First-principles data

rev-vdW-DF2 gives trigonal PbB2F8 [P-3m1] an average volume per atom of 13.2 Å³ per atom.
DFT-PBEsol predicts that rhombohedral Co4Ir3 [R3m] has an average volume per atom of 12.3 Å³ per atom.
PET-OMAD-S (machine-learned potential) gives tetragonal Ga4CuPd3La2 [P-4m2] (remark: doubtful: it relaxed to a cell whose proportions differ from the given one's by over 8%) an average volume per atom of 18.9 Å³ per atom.
OFR2 predicts that hexagonal ZnLaGe [P6_3/mmc] has an average volume per atom of 22.4 Å³ per atom.
EAM (force field) predicts that rhombohedral CuCo3MoTa [R3m] has an average volume per atom of 13.1 Å³ per atom.
optB88-vdW predicts that cubic AgNiAs [F-43m] has an average volume per atom of 17.1 Å³ per atom.
DFT (LDA) predicts that orthorhombic HgMgCd4Se4Te2 [Pmm2] has an average volume per atom of 29.1 Å³ per atom.
SevenNet-0 (machine-learned potential) predicts that SrCaSn2O6 [P4/mmm] has an average volume per atom of 13.7 Å³ per atom.